DFT results

We ran r²SCAN+D3(BJ) on InGa₅Sb₆ (P3m1, No. 156) (ε_biax = -3% in the (101̄0) plane, all other strains zero) and found that its strain-induced change in total energy is 23.66 meV/atom and its ⟨σ_∥⟩ (tension positive) is -4.574 GPa.

We ran AM05 on CaZrN₂ (R3̄m, No. 166) (-0.5% (0001) biaxial strain) and found that its strain-induced change in total energy is 0.978 meV/atom and its ⟨σ_∥⟩ (tension positive) is -2.183 GPa.

When WC-type zirconium monosulfide (P6̄m2, No. 187) (+1% (101̄0) biaxial strain) is calculated with HSE06 hybrid DFT, the strain-induced change in total energy is 3.160 meV/atom and the ⟨σ_∥⟩ (tension positive) is 2.865 GPa.

We ran EAM (force field) on Ta₂Co₃Cu (R3̄m, No. 166) (under +4.5% shear between [0001] and [11̄00]) and found that its strain-induced change in total energy is 5.334 meV/atom and its τ is 2.911 GPa.